DFT results

formula; symmetry; case; theory; remark; lattice thermal conductivity suppression (1 − κL/κL,0) at room temperature [%]; thermal resistivity increment ΔW (300 K) [m K/kW]
3C-SiC; F4̄3m, No. 216; substitutional platinum impurity at the silicon site, N_defect = 1e20 cm^-3, charge state +2, free-carrier scattering omitted; r2SCAN + T-matrix and Boltzmann transport; "this method missed its lab check on dopants that give free carriers; the defect's scattering is probably a little low"; 67; 3.9